Computed values

[r2SCAN meta-GGA] Zn3Ta2N3 [R-3m]: largest atomic moment = 0.08 μB, magnetisation = 0.05 T, size of the spin polarisation at Fermi level = 29 %, lead of parallel spins over the best other order = 4 meV per magnetic atom